DFT results

Compound  Space group  Case  Functional  Result
TiAl3  -  (111) film, about 9 Å thick, with Rh for the outermost Al  GGA-PBEsol  mean nearest-neighbor separation 2.564 Å; separation of the outermost nuclei along the surface normal 6.877 Å; substituent–host NN distance in the slab 2.529 Å
BiBr (bismuth monobromide)  P-1  bismuth-site tin (Sn_Bi) (site 1 of 4), 1 of 16 replaced  rVV10  substitution energy E_sub 0.16 eV
AsNb7P7Ta  P2  neutral vacancy on the niobium sublattice (V_Nb) (site 3 of 5), pure-element reservoirs, 32-atom supercell  PET-OMAD-S (machine-learned potential)  formation energy E_f 3.63 eV
InIr2Zr  I4/mmm  -  r2SCAN+D3(BJ)-ATM  DOS within ~0.2 eV of EF 0.233 states/eV per atom; mean carrier speed at the Fermi energy 8.615 10⁵ m/s
Cr3P3TaTi2  Amm2  -  r²SCAN  average distance from Ti to its 11 nearest neighbors 2.660 Å
Al2As6BGa3  P3m1  -  HSE  calculated largest gap near EF 0.795 eV; calculated gap between the highest occupied and lowest unoccupied levels 0.795 eV
Al2Ga2N3P  R3m  aluminum-site scandium (Sc_Al) (3-fold site), 1 of 8 replaced  SevenNet-0 (machine-learned potential)  substitution energy E_sub -1.07 eV
AsCoPd5  P4/mmm  neutral vacancy on the cobalt sublattice (V_Co), 28-site supercell  GGA-PBEsol  DOS within ~0.4 eV of EF 0.786 states/eV per atom; spin polarisation near the Fermi level -16.79 %; total spin moment per cell 3.089 Bohr magnetons; largest local magnetic moment (spin contribution) 2.257 Bohr magnetons
Al3AsInP3  Cm  (010) slab, 9.9 Å thin film  N12-SX  calculated direct gap Eg,dir 1.869 eV
AgCu2Ni  R3m  (11-20) slab, 5.3 Å thin film  GGA-PBEsol  DOS within ~0.2 eV of EF 0.781 states/eV per atom; largest local magnetic moment (spin contribution) 0.474 Bohr magnetons
SnGeSeTe  P3m1  Cl substituting for Se (site 2 of 3), 1 in 9  r²SCAN  unit-cell parameter a 4.249 Å; length of lattice vector c 21.46 Å; average bond length at the dopant site (6 nearest neighbors) 3.106 Å; volumetric strain based on volume per atom -0.419 %
Au7Mn  I4/mmm  neutral manganese antisite on the gold site (Mn_Au) (site 2 of 3), 32-site supercell  r²SCAN  DOS within ~0.4 eV of EF 0.319 states/eV per atom; spin polarisation near the Fermi level 1.19 %; total spin moment per cell 4.14 Bohr magnetons; largest local magnetic moment (spin contribution) 4.326 Bohr magnetons